Calculations on a pair made of a substitutional Sc impurity at the Al site and a N-site vacancy (Sc_Al–V_N) in wurtzite AlN (#186) (charge 0, spin 1/2, about Cs symmetry, nucleus: Al with 3 N at 1.89 to 1.92 Å, 2.99 Å from the atom with the most spin, mean of 2 alike) with PBEsol on HSE06 geometries (remark: the isotropic part lacks core polarization) yield a ²⁷Al Fermi contact coupling A_iso of 188 MHz and a ²⁷Al dipolar hyperfine coupling b (A∥ = a_iso + 2b) of 13.6 MHz.

Calculations on a pair made of a substitutional F impurity at the O site and interstitial H (F_O–H_i) in theta-Al2O3 (charge -1, spin 1/2, on the O site with 3 Al at a mean 1.83 Å, about C1 symmetry, nucleus: Al with 3 O at 1.76 to 1.80 Å and 1 F at 1.93 Å, with the most spin) with r2SCAN on HSE06 geometries (remark: this charge is never the stable one; the isotropic part lacks core polarization) yield a ²⁷Al Fermi contact coupling A_iso of 651 MHz and a ²⁷Al dipolar hyperfine coupling b (A∥ = a_iso + 2b) of 28.5 MHz.